In2Tl3I5 (space group C2/m, no. 12) | HISS | theoretical electronic band gap 2.41 eV
Al6CuAgNi2 (space group P3m1, no. 156) | mBEEF (remark: doubtful: it includes the strain energy of another functional's geometry) | formation energy per atom -0.43 eV atom⁻¹
Au2NiLa (space group Cmcm, no. 63), (001) surface, slab thickness = 7.5 Å | HSE | theoretical electronic band gap 0.00 eV
K2SBr3Cl3 (space group Fmm2, no. 42) | DD-r2SCANH | theoretical electronic band gap 3.17 eV
α-MoB2 (space group P6/mmm), neutral B vacancy, 24-atom cell | GGA-PBEsol (remark: doubtful: the average over energy may be far from the value at the Fermi level itself, and can even change the other way) | D(E) averaged from about 0.4 eV below to about 0.4 eV above EF 0.447 states/eV per atom
Cs2UBr6 (space group Fm-3m), (111) surface, 6.4 Å film | rMS-RPBEl (remark: doubtful: it includes the strain energy of another functional's geometry) | specific surface energy -0.06 J/m^2
Mn3Ru2CoAs3 (space group Amm2), (010) surface, 16.5 Å film | r²SCAN | D(E) averaged from about 0.2 eV below to about 0.2 eV above EF 0.408 states/eV per atom | spin polarization ratio near the Fermi energy -1.15 % | maximum local spin moment 4.097 μ_B
RuWV4, slab model of the (110) surface, approximately 8 Å thick, with Fe on the outermost Ru sites | r²SCAN | work function 4.74 eV